| Compound | Case | Functional | Remark | Result |
|---|---|---|---|---|
| V_In centre in the near-interface region of Al₂O₃ on cation-terminated In₀.₅Ga₀.₅As(001) | 0.3 Å in from the Al₂O₃-covered, cation-terminated bottom (001) surface of In₀.₅Ga₀.₅As, interface 2, site coordinated to 2 As and 3 O | HISS | one site in one model; one charge is only metastable; the defect moves or rebonds away from this site; includes a wider rearrangement of the stack; not converged with the cell's size; the same calculation in HSE06 missed its lab check | Et − Ev (+2/+1), In₀.₅Ga₀.₅As -0.59 eV; Et − Ev (+1/0), In₀.₅Ga₀.₅As 0.89 eV |
| As vacancy near the interface of pseudomorphic In₀.₅Ga₀.₅As on InP(001) | 0.8 Å from interface 1 on the In₀.₅Ga₀.₅As side | HSE06 hybrid DFT | one site in one model; one charge is only metastable; this method missed its lab check | Et − Ev (+3/+2), In₀.₅Ga₀.₅As -0.04 eV; Et − Ev (+3/+1), In₀.₅Ga₀.₅As -0.27 eV; Et − Ev (+2/+1), In₀.₅Ga₀.₅As -0.50 eV; Et − Ev (+1/0), In₀.₅Ga₀.₅As 0.69 eV; Et − Ev (+1/-1), In₀.₅Ga₀.₅As 0.63 eV; Et − Ev (0/-1), In₀.₅Ga₀.₅As 0.57 eV |
| As vacancy near the interface of pseudomorphic In₀.₅Al₀.₅As on In₀.₅Ga₀.₅As(001) | 5.1 Å deep in In₀.₅Al₀.₅As from interface 1, site coordinated by 2 Al and 2 In | HISS | one site in one model; one charge is only metastable; the defect moves or rebonds away from this site; not converged with the cell's size; the same calculation in HSE06 missed its lab check | Et − Ev (-1/-3), In₀.₅Ga₀.₅As 1.38 eV |